Calculated properties

Within DFT (LDA), substitutional B on the C site in Si2CGe (R3m) (substitution level 1/16) is found to have an electronic DOS in a window of about ±0.4 eV centered on the Fermi energy of 0.209 states/eV per atom.
Within LAK, a neutral vacancy on the O sublattice (site 2 of 6) in niobium titanium oxide (NbTi3O8) (Pmm2) (simulation box of 24 atoms) is found to have an electronic DOS in a window of about ±0.4 eV centered on the Fermi energy of 0.383 states/eV per atom.
Substitutional Ga on the Co site in intermetallic V3Co (Pm-3n) (25% Ga-doped) was studied in DFT (PBEsol), where its electronic DOS in a window of about ±0.4 eV centered on the Fermi energy equals 1.132 states/eV per atom.
MoVS4 (P-3m1) was studied in DFT (LDA), where its electronic DOS in a window of about ±0.4 eV centered on the Fermi energy equals 0.354 states/eV per atom, its spin polarisation near the Fermi level equals -8.74 % and its largest single-site spin moment (m_max) equals 0.511 Bohr magnetons.
Substitutional Cs on the Ba site in barium magnesium zinc silicide (BaMg2Zn2Si3) (P-4m2) (substitution level 1/4) was studied in DFT (PBEsol), where its electronic DOS in a window of about ±0.4 eV centered on the Fermi energy equals 0.204 states/eV per atom.
Si8GeC3 (Pm) was studied in GFN1-xTB (tight binding), where its electronic DOS in a window of about ±0.4 eV centered on the Fermi energy equals 0.278 states/eV per atom.
Substitutional Si on the C site in MAX-phase Ti2CGe (25% Si-doped) was studied in optB86b-vdW, where its electronic DOS in a window of about ±0.4 eV centered on the Fermi energy equals 0.550 states/eV per atom.
Within DFT (PBEsol), substitutional B on the C site (site 2 of 3) in titanium carbide (Ti8C5) (R-3m) (substitution level 1/10) is found to have an electronic DOS in a window of about ±0.4 eV centered on the Fermi energy of 0.530 states/eV per atom.